La6AmO12 in R-3, no. 148 by HSE -> computed band-gap energy 1.99 eV
SrPuO2(SeO3)2 in P-1, no. 2 by HSE -> computed band-gap energy 2.56 eV
K2Ag2GeBr6 in C2/m, no. 12 by HSE -> computed band-gap energy 2.69 eV
TlPuSe2 in R-3m by HSE -> computed band-gap energy 1.88 eV
CaPt5Si3 in Cmcm, no. 63 by HSE -> computed band-gap energy 0.00 eV
LaAgZnF6 in P42nm by HSE -> computed band-gap energy 4.65 eV
Rb2ThSnTe4 in P2/m, no. 10 by HSE -> computed band-gap energy 1.37 eV
GdErCl6 in C2 by HSE (remark: 4f levels left out) -> computed band-gap energy 5.78 eV